delta1-MoN / PBEsol / ΔE_f: -0.50 eV per atom [experiment: MoN (phase not stated): formation enthalpy -17 kcal/mol]
SnTe (Pnma, no. 62) / HSE06 / calculated smallest valence-to-conduction band separation at the same k-point: 0.95 eV [experiment: SnTe (rock-salt, Fm-3m): band gap 0.3 eV (0 K, direct)]
Ba₄Zr₃TiO₁₂(100) surface (I4mm, no. 107) / r2SCAN / E_surf: 1.14 J/m2
NaGaAlSnAs₃ (R3m, no. 160) / HSE06 / calculated electronic band gap: 1.11 eV
Be2VN3 (P1) / r2SCAN / density: 3.54 g/cc / cohesion energy: 5.51 eV per atom
Zr₂BeB₃ (P6/mmm, no. 191) / phonons alone in r2SCAN, at 300 K / electronic mean free path ℓ at T = 300 K calculated with r²SCAN: 13.5 nm
DyNiCuSi₂ (P4/nmm, no. 129) / r2SCAN (remark: 4f moments left out) / net spin moment: 0.00 μ_B/atom
PbPd₃O₈ (Pm, no. 6) / r2SCAN / incompressibility: 63 GPa
KGaBiSb₃ (Pnma, no. 62) / r2SCAN+rVV10 / net spin moment: 0.00 μ_B/atom
SrPrIO₆ (P-31c, no. 163) / r2SCAN0 / ΔE_f: -1.97 eV per atom
GaGe2SbTe6 (P1) / r2SCAN+rVV10 / ΔE_f: -0.08 eV per atom
Ag₃Ge₂Si₃P₆(110) surface (I-43m, no. 217) / r2SCAN / E_surf: 1.08 J/m2
Ag₂HgP₈ (P2₁/c, no. 14), temperature: 300, bands: hse06, carriers: holes, doping: 19 / phonons at Γ and the response to a field (r2SCAN) / total (electronic + ionic) dielectric constant passed to AMSET: 18.9 / polar phonon effective energy ħω_eff: 6 meV
FePt3O6 (Cmmm) / r2SCAN+U / net spin moment: 0.00 μ_B/atom
GeSbSe (Pnna, no. 52), temperature: 600, bands: hse06, doping: 19 / Boltzmann transport at a constant relaxation time (r2SCAN's bands fitted to HSE06's, with spin-orbit coupling) / thermopower at 600 K for 10¹⁹ cm⁻³ hole doping within the constant scattering time approximation: 467 μV K⁻¹ / m*_cond (10¹⁹ holes/cm³, 600 K): 1.00 m_0 / N_v*K* (p-type, 10¹⁹ cm⁻³, 600 K): 2.6 / (S²σ)_max for hole doping (CRTA, τ = 10 fs, T = 600 K): 27.5 μW/(cm K²) / best-axis power factor S²σ at optimal hole doping at 600 K for a relaxation time of 10 fs: 28.3 μW/(cm K²) / p-type PF_best/PF_worst at 600 K and the optimal doping for the best axis: 1.1
Ag₂CdGeTe₄ (I-42m, no. 121) / HSE06 / calculated electronic band gap: 0.52 eV
CuCdZnAlTe₄ (I-4, no. 82) / an optimally tuned hybrid (PBE-based) / tuned SR EXX fraction: 34.6 % / spread of the Wannier function used for tuning: 3.56 Å²
Na₄Al₄Ge₁₂Si₇ (I-43m, no. 217) / r2SCAN / density: 3.62 g/cc / energy relative to competing phases: 86 meV atom⁻¹ / cohesion energy: 3.66 eV per atom
Pr4W8Si8C3 (P4/mmm) / r2SCAN, with independent particles / 365 nm k value of the film: 2.67 / Re(ñ) of the film at 365 nm: 3.13
CuCrS₂ (P6₃mc, no. 186) / r2SCAN+DMFT at 600 K with no U on the anions, paramagnetic, at long wavelengths / long-wavelength refractive index from DMFT: 3.73
MgCo₂MnO₆ (R3, no. 146) / r2SCAN+U / ΔE_f: -1.75 eV per atom
Fe₄AlGe (C2/m, no. 12) / r2SCAN / incompressibility: 152 GPa
AlTa3O3N4 (Amm2) / HSE06 / calculated electronic band gap: 2.54 eV
MoON (Pmn2₁, no. 31) / r2SCAN / calculated electronic band gap: 0.00 eV